Computed values

| Crystal | Space group | Case | Method | Remark | Result |
|---|---|---|---|---|---|
| Ta3N5 | Cmcm | P on N's site, on the 8f site with 4 Ta neighbours at a mean 2.12 Å | DD-RSH-CAM | this charge state isn't settled | distance from the P atom to its nearest neighbour, N (charge +6) 1.62 Å; displacement of the P atom from the lattice site (charge +6) 2.03 Å; distance from the P atom to its nearest neighbour, N (charge +4) 1.70 Å; displacement of the P atom from the lattice site (charge +4) 2.04 Å; distance from the P atom to its nearest neighbour, Ta (charge 0) 2.31 Å; displacement of the P atom from the lattice site (charge 0) 0.49 Å |
| monoclinic HfO₂ | P2₁/c, no. 14 | iron interstitial (Feᵢ), charge +1, spin 3/2, about Ci symmetry, nucleus: O with 1 Fe at 2.01 Å and 3 Hf at 2.09 to 2.18 Å, 2.01 Å from the atom with the most spin, mean of 2 alike | DD-PBE0 on HSE06 geometries | - | isotropic ¹⁷O hyperfine coupling a -9.81 MHz; axial ¹⁷O hyperfine coupling b (A∥ = a + 2b) -1.92 MHz; net spin on the atom (in its Voronoi cell) 0.045 electrons |
| aqueous Si–N bond cleavage by HF at a Si(NH₂)-NH corner site of the Si₄(NH)₆ cage model of silicon nitride (other corners H-terminated) | - | 3 additional explicit waters, etchant concentration 1 mol/L, associative mechanism, alternative to the lowest-energy path located | ωB97M-V/SMD//B3LYP-D4 | this method missed its lab check; ωB97M-V's Si-N barriers are far below those from measured etch rates | Gibbs energy barrier at 25 °C (largest rise from the reactants or any minimum reached first) 12.5 kJ/mol |
| amorphous indium gallium zinc oxide with an atomic ratio of In:Ga:Zn = 5:1:6 | - | Zn atom (bonded to 4 O; 2.91 Å from the defect) at interstitial H (charge -1; as H on metal; nearest metals In at 1.9 Å, In at 2.0 Å, In at 2.2 Å, Zn at 2.9 Å and In at 3.5 Å) | r²SCAN | such values missed their lab check; a learned potential made the glass; usually not the lowest form at this charge; includes a lasting rearrangement of the glass | quadrupole coupling C_Q of ⁶⁷Zn -10.3 MHz; field-gradient asymmetry η 0.61 |